| Formula | Space group | Case | Theory | Isotropic on-site force constant of I [eV/Å²] |
|---|---|---|---|---|
| zincblende indium(III) phosphide | F-43m | I_P, charge +2 | r2SCAN | 3.8 |
| 3C-silicon carbide | F-43m | I_C, charge +3 | r2SCAN | 20.8 |